Calculated properties

Formula	Case	Theory	Remark	Result
(110) face of silicon with every top atom singly terminated by hydrogen and a subsequent HCl loading of 0.8 nm⁻²	recoil ejection of SiCl from the surface, outward momentum normal to the surface imparted to the entire SiCl moiety, attached via 3 Si–Si bonds with its Si lying 2.59 Å beneath the topmost atom, 1.25 nm² simulation cell, 0 K	RPBE on r²SCAN geometries	the same calculation in r2SCAN missed its lab check on differences between elements' cohesive energies	energy required to fully detach neutral SiCl without re-optimisation of either fragment 5.70 eV
S-modified Cu(110) (2.8 S nm⁻² added to the bare surface)	recoil ejection of S from the surface, S knocked outward at 0° to the surface normal, no atom higher, 5 S-Cu bonds to the substrate, 0.72 nm² supercell at 0 K	RPBE on r²SCAN geometries	the same calculation in r2SCAN missed its lab check on differences between elements' cohesive energies	vertical dissociation energy for removing a neutral sulfur atom at fixed geometry 4.41 eV